Formula	System	Theory	Remark	Result
β-Si3N4(10-10) with a mixed termination of 4.5 NH2 nm⁻² and 4.5 NH nm⁻²	etch step (*N)2Si(OH)2 + H2O(g) + H2O(g) → (*N)Si(OH)3 + *NH + H2O(g) (H2O breaking the Si-N back bond, with a second H2O as the proton's relay; once the site has reacted with 1 H2O), 1.32 nm² cell	HSE06-D3(BJ)//r2SCAN+rVV10	not checked against measurements	co-adsorption energy of both molecules before reaction (negative if bound) -1.37 eV; reaction energy (from the separated reactants to the separated products) -0.22 eV; reaction energy (from the separated reactants to the separated products, at the best site found) -0.45 eV; reaction energy (from the separated reactants to the adsorbed products, before desorption) -0.69 eV
Si(100)-(2×1), with one H on each dimer atom	band of the Si-H stretch of SiH bonded to three Si (the lower in wavenumber of 2 such; one mode per cell) at the reacting site after the step Si-H* + Hf(NEt2)4 → Si-Hf(NEt2)3* + HNEt2, 1.2 nm² cell	r2SCAN+rVV10	the product may have lower forms	harmonic wavenumber 2139 cm-1; anharmonic wavenumber (Morse estimate) 2060 cm-1; harmonic wavenumber with D in place of H 1538 cm-1